First-principles data

We ran PBE on Si5Ge2CSn2 (space group Imm2) (at 1.5 GPa) and found that its density of states at the Fermi level is 0.123 states/eV per atom. When LiVSe2 (space group R-3m) (at 4 GPa) is calculated with PBEsol, the density of states at the Fermi level is 1.344 states/eV per atom, the mean Fermi velocity is 0.910 10⁵ m/s, the spin polarisation near the Fermi level is 98.99 % and the largest spin moment on one atom is 1.810 μB. We ran PBE on AlWTa (space group P-6m2) and found that its density of states at the Fermi level is 0.611 states/eV per atom and its mean Fermi velocity is 4.786 10⁵ m/s. When Cu (+1% uniaxial strain along [111]) is calculated with PBEsol, the density of states at the Fermi level is 0.301 states/eV per atom, the mean Fermi velocity is 10.87 10⁵ m/s, the energy relative to the unstrained cell is 0.869 meV/atom and the uniaxial stress, positive in tension is 2.366 GPa.